According to r2SCAN+rVV10, Na2PdF5 (space group P21/c) has a calculated density of 3.92 g/cm3, an energy relative to competing phases of 4 meV per atom and a cohesive energy per atom of 3.70 eV per atom.

At the r2SCAN level, Cu13Si2 (space group Cmcm) shows a formation energy from the elements of -0.04 eV per atom.

At the RPA on RPBE's orbitals, for r2SCAN+rVV10's lowest face level, inverse perovskite Ca3TlN shows a RPA surface energy of 0.74 J m-2.

At the the study of adsorption in HSE06 (starting from r2SCAN's structures) level, the (103) surface of Ta2Cu (space group I4/mmm) shows an O adsorption energy (HSE06) of -3.186 eV.